orthorhombic BiSbSe₃ was studied in r²SCAN+rVV10, where its hole mass in the heaviest direction equals 2.74 mₑ, its holes' distance to the next band at their edge equals 0.02 eV, its holes' least distance to the next band, among the states near their edge equals 0.00 eV and its distance from the holes' edge to the other spin's equals 0.00 eV.
Within r2SCAN, AgZn₂GaSe₄ (space group #121) is found to have a density of 5.45 g/cm³, an energy above competing phases of 9 meV/atom and a cohesive energy of 3.03 eV/atom.
Within r2SCAN, Ag2PSe3 (space group C2/m) is found to have a density of 5.50 g/cm³, an energy above competing phases of 51 meV/atom and a cohesive energy of 2.91 eV/atom.
Within r2SCAN, MgVO₃ (space group #161) is found to have a shear modulus of 94 GPa and a Young's modulus of 239 GPa.
Within r²SCANh, GeWO4 (space group Cmmm) is found to have a calculated band gap of 0.92 eV.
Within HSE06, AlTa₃O₆ (space group #182) is found to have a calculated band gap of 2.27 eV.
Within r2SCAN, Co₃Ga₃O₈ (space group #212) is found to have a density of 6.05 g/cm³, an energy above competing phases of 3 meV/atom and a cohesive energy of 4.96 eV/atom.
Within r2SCAN, V₆W₃Zn (space group #123) is found to have a bulk modulus of 195 GPa.